Computed values

* Mg2InPN4 (Pmn2_1): PBEsol+D3(BJ) (remark: doubtful: it includes the strain energy of another functional's geometry) formation enthalpy -0.88 eV/atom